DFT results

Q: What does r2SCAN+rVV10 give for initially bare tetragonal SrTiO3(001), SrO-ended, after adsorbing 14.9 HF per nm² (1.21 nm² cell) (remark: a rebuilt layer, which a real surface needn't reach; from a provisional projection)?
A: The mean F-Ti ICOHP (added F bonded to 2 Sr and 1 Ti, with at least one of those over 0.6 Å above it) is -3.25 eV, the mean F-Ti bond order ICOBI (added F bonded to 2 Sr and 1 Ti, with at least one of those over 0.6 Å above it) is 0.38, the mean F-Sr ICOHP (added F bonded to 2 Sr and 1 Ti, with at least one of those over 0.6 Å above it) is -0.63 eV and the mean F-Sr bond order ICOBI (added F bonded to 2 Sr and 1 Ti, with at least one of those over 0.6 Å above it) is 0.06.